Simulation summary

r2SCAN+D3(BJ) predicts that a (11-20)-oriented Al2InScN4 surface (space group P3m1) (6.6 Å slab) has an ionization potential of 4.95 eV.

DFT (PBE) predicts that a (10-10)-oriented PbSc2 surface (space group P63/mmc) (13.3 Å slab) has a surface energy γ of 0.99 J/m^2.

HSE06 hybrid DFT gives a (11-20)-oriented Zn2SrAs2 surface (space group P-3m1) (8.5 Å slab) a calculated band gap of 1.47 eV.

DFT-LDA gives a (001)-oriented surface of HfP (hafnium phosphide) (space group Fm-3m) (10.5 Å slab) a WF of 3.91 eV.